DFT results

crystal, symmetry, method, result
cubic rubidium magnesium trifluoride, -, "an optimally tuned hybrid (PBE-based, with a spin-orbit correction)", computed energy difference ΔE_g between the smallest direct and fundamental band gaps using the optimally tuned (OT) hybrid 0.05 eV
calcium nitride fluoride (Ca2NF), "Fd-3m, No. 227", an optimally tuned hybrid (PBE-based), computed energy difference ΔE_g between the smallest direct and fundamental band gaps using the optimally tuned (OT) hybrid 0.00 eV; SR exact-exchange weight from optimal tuning 20.3 %; second central moment of the Wannier function used in the tuning procedure 2.00 Å²
Hf2Ba3O7, "I4/mmm, No. 139", "an optimally tuned hybrid (PBE-based, with a spin-orbit correction)", computed energy difference ΔE_g between the smallest direct and fundamental band gaps using the optimally tuned (OT) hybrid 0.03 eV
antimony selenide iodide (SbSeI), "Pnma, No. 62", "an optimally tuned hybrid (PBE-based, with a spin-orbit correction)", computed energy difference ΔE_g between the smallest direct and fundamental band gaps using the optimally tuned (OT) hybrid 0.06 eV
HfLuSbO6, "P2, No. 3", "an optimally tuned hybrid (PBE-based, with a spin-orbit correction)", computed energy difference ΔE_g between the smallest direct and fundamental band gaps using the optimally tuned (OT) hybrid 0.00 eV
W2YCsO8, "P4/nnc, No. 126", "an optimally tuned hybrid (PBE-based, with a spin-orbit correction)", computed energy difference ΔE_g between the smallest direct and fundamental band gaps using the optimally tuned (OT) hybrid 0.04 eV
alpha-tin(II) diphosphate, "P2_1/c, No. 14", "an optimally tuned hybrid (PBE-based, with a spin-orbit correction)", computed energy difference ΔE_g between the smallest direct and fundamental band gaps using the optimally tuned (OT) hybrid 0.08 eV
SnHgTl2Se4, "I-42m, No. 121", "an optimally tuned hybrid (PBE-based, with a spin-orbit correction)", computed energy difference ΔE_g between the smallest direct and fundamental band gaps using the optimally tuned (OT) hybrid 0.00 eV
cesium monouranate (Cs2UO4), "I4/mmm, No. 139", "an optimally tuned hybrid (PBE-based, with a spin-orbit correction)", computed energy difference ΔE_g between the smallest direct and fundamental band gaps using the optimally tuned (OT) hybrid 0.44 eV
TiBa3S5, "I4/mcm, No. 140", "an optimally tuned hybrid (PBE-based, with a spin-orbit correction)", computed energy difference ΔE_g between the smallest direct and fundamental band gaps using the optimally tuned (OT) hybrid 0.00 eV
Cd2HfTiO6, R3, "an optimally tuned hybrid (PBE-based, with a spin-orbit correction)", computed energy difference ΔE_g between the smallest direct and fundamental band gaps using the optimally tuned (OT) hybrid 0.00 eV
RuCa2H4, "Cmcm, No. 63", "an optimally tuned hybrid (PBE-based, with a spin-orbit correction)", computed energy difference ΔE_g between the smallest direct and fundamental band gaps using the optimally tuned (OT) hybrid 0.06 eV